Simulation summary

## zinc-blende FeN
PBEsol results
ΔHf: -0.28 eV atom⁻¹